Calculated properties

Calculations on Rh4YGe2 (#62) with r²SCAN (remark: metallic, and in good metals electrons carry most of the heat) yield a carrier thermal conductivity LσT at room temperature calculated with PBEsol of 9.8 W/mK, a Pugh's ductility index (B/G) of 2.84, a longitudinal sound velocity vL of 5.23 km s⁻¹, a vt of 2.56 km s⁻¹, an average sound velocity of 2.88 km s⁻¹, a Debye characteristic temperature of 343 K and a minimum lattice contribution to the thermal conductivity of 0.93 W/mK.
With r²SCAN, we obtain for OsGdNa2O6 (#12) a dNN(Os–O) of 1.87 angstrom, a dNN(Gd–O) of 2.26 angstrom and a dNN(Na–O) of 2.39 angstrom.